Crystal & Space group & Functional & Result \\
\hline
orthorhombic K2PdS2 & No. 36 & PBEsol & Voigt–Reuss–Hill shear modulus 14.43 GPa; E_Hill 38.20 GPa; Poisson's ratio (Hill) 0.324; polycrystalline longitudinal elastic wave velocity vl 4.036 km s⁻¹; transverse sound velocity vt of the polycrystalline aggregate 2.059 km s⁻¹ \\
rhombohedral ScInS2 & No. 160 & PBEsol & Voigt–Reuss–Hill shear modulus 29.34 GPa; E_Hill 74.16 GPa; elastic modulus C11 92.39 GPa; elastic modulus C12 28.69 GPa; elastic modulus C13 28.44 GPa; elastic modulus C33 117.4 GPa \\
tetragonal Rb2LiIrCl6 & No. 87 & PBEsol & Voigt–Reuss–Hill shear modulus 9.33 GPa; E_Hill 25.13 GPa; elastic modulus C11 44.67 GPa; elastic modulus C12 13.93 GPa; elastic modulus C13 24.23 GPa \\
tetragonal ZnRuAs & No. 129 & MACE-MPA-0 (machine-learned potential) & Voigt–Reuss–Hill shear modulus 44.15 GPa; E_Hill 116.1 GPa; elastic modulus C11 166.6 GPa; elastic modulus C12 73.12 GPa; elastic modulus C13 69.09 GPa; elastic modulus C33 182.3 GPa \\